Calculated properties

amorphous InGaZnO4, In atom (neighbours O at 2.08, 2.09, 2.10, 2.20 and 2.32 Å; nearest metal In at 3.10 Å; 2.28 Å from the defect) at an O vacancy (charge +1; the missing O was bonded to 1 In, 2 Ga and 1 Zn; nearest metals Ga at 1.8 Å, Zn at 2.1 Å, In at 2.3 Å, Ga at 2.3 Å and Ga at 3.4 Å) | DFT (r2SCAN) (remark: a learned potential made the glass; it may ionize in a larger cell; this form is never the stable one in HSE06) | site-projected s spin magnetisation (PAW sphere) 0.014 electrons | p-orbital spin population in the atom's PAW sphere 0.007 electrons | d-orbital spin population in the atom's PAW sphere 0.005 electrons